First-principles data

According to DFT-PBEsol, AgMo [Cmmm, No. 65] has a density of states within about 0.2 eV of the Fermi energy of 0.700 states/eV per atom and a Fermi velocity averaged over the Fermi surface of 5.560 10⁵ m/s.
According to DFT-PBEsol, Co$_5$CuPt$_2$ [P3m1, No. 156] has a density of states within about 0.2 eV of the Fermi energy of 0.880 states/eV per atom, a DOS spin polarization near E$_F$ of -61.06 % and a largest single-site spin moment (m$_{max}$) of 1.849 μB.
At the optB88-vdW level, PbS$_2$Se$_2$Ti [P3m1, No. 156] shows a density of states within about 0.2 eV of the Fermi energy of 0.260 states/eV per atom.
According to TPSS, Ta2MoOs [Fm-3m] (+3% biaxial strain in the (001) plane) has a density of states within about 0.2 eV of the Fermi energy of 0.288 states/eV per atom and a Fermi velocity averaged over the Fermi surface of 4.672 10⁵ m/s.